Computed values

## parallel MoS₂ bilayer whose stacking order changes from AbA BcB to AbA CaC as one layer slides over the other, strain: +4% biaxial, stacking order: bottom → top, anions: uppercase
optB86b-vdW results
remark: not checked against measurements; sensitive to the choice of valence shells
interlayer binding energy: 24.60 meV/Å²
sliding activation barrier E_a: 18.04 meV per unit cell
activation energy per unit area for layer sliding: 1.927 meV/Å²
peak shear stress between the layers: 514 MPa

## 5-layer stack of BN in Ab Bc Ab Ca Ab stacking, bottom-up stacking notation, uppercase anions
DFT-LDA results
remark: not checked against measurements; the LDA lacks long-range dispersion
interlayer adhesion energy per interface: 10.29 meV/Å²

## 5-layer stack of WS2 in AbA CaC AbA BaB AcA stacking, bottom-up stacking notation, uppercase anions
DFT-LDA results
remark: not checked against measurements; the LDA lacks long-range dispersion
interlayer adhesion energy per interface: 12.23 meV/Å²

## parallel-stacked heterobilayer of PtSe₂ on GaSe sliding from the AbbA BcA to the AbbA CaB configuration, sites labeled bottom to top, uppercase for anions and lowercase for cations, strained to the same lattice parameter
DFT-LDA results
remark: not checked against measurements; the LDA lacks long-range dispersion
interlayer binding energy (in AbbA CaB stacking): 11.41 meV/Å²